Calculated properties

| crystal | space group | theory | shortest interatomic distance [Å] |
|---|---|---|---|
| HfTiO4 | P21 | DFT-PBEsol | 1.878 |
| TaWGe2Si2 | C2/m, no. 12 | DFT-PBE | 2.702 |
| TiVGeSi3 | C2 | DFT-PBEsol | 2.492 |
| clinocervantite (antimony tetroxide) | - | DFT-PBEsol | 1.989 |
| W2MoGeSi5 | Cm | DFT-PBE | 2.589 |
| MgLa2TiO6 | P21/c | DFT-PBEsol | 1.952 |
| Co2InSb | P21, no. 4 | DFT-PBEsol | 2.499 |
| FeNiSi2 | P21, no. 4 | DFT-PBE | 2.295 |
| Pt4Pd | C2/m, no. 12 | DFT-PBEsol | 2.738 |
| ordered W0.4Mo0.6 | C2/m, no. 12 | DFT-PBEsol | 2.714 |
| PdPt2Co3O6 | C2/m, no. 12 | DFT-PBEsol | 1.881 |
| ordered K0.8Na0.2Cl | C2/m, no. 12 | DFT-PBE | 2.969 |